Task: estimate the r2SCAN+D3(BJ) result for a 2D form of In3 Se4 (R-3m, No. 166) (1L).
Answer: ΔEf -0.6 eV per atom

Q: What does PET-MAD-S 1.6+D3(BJ) (machine-learned potential) give for ZrTe (P4/nmm)?
A: The ΔEf is -1.1 eV per atom.